Formula, Case, Method, Remark, Result
"SiO2(101) (α-cristobalite, single SiOH: 4.9 nm⁻²)", "Si atom (in C6H18ClSb2Si2; bonded to 3 C and Sb; one of 2 alike) of the adsorbed product of the step O-SbCl2* + Sb(SiMe3)3 → O-SbCl(Sb(SiMe3)2)* + SiMe3Cl (earlier: SbCl3 binds at O-H and loses Cl as HCl), at a coverage of 0.61/nm²", PBEsol ΔSCF on r²SCAN+rVV10 geometries, "not checked against measurements; the product may have lower forms; less sure, as electrons probably drifted into a level that the hole pulls down", core-level Si 2p3/2 binding-energy shift (relative to Si bonded to 3 C and Sb in gaseous Sb(SiMe3)3) 0.11 eV
hydroxylated (-111) face of monoclinic-phase HfO2 bearing 2.3 terminal and 2.3 bridging OH groups per square nanometer, "Si atom (bonded to F and 3 C) of intact adsorbed SiMe3F, at a coverage of 0.76/nm²", HSE06 ΔSCF on r²SCAN+rVV10 geometries, "not checked against measurements; at best metastable, as a reacted form is lower", core-level Si 2p3/2 binding-energy shift (relative to Si bonded to F and 3 C in gaseous SiMe3F) 0.06 eV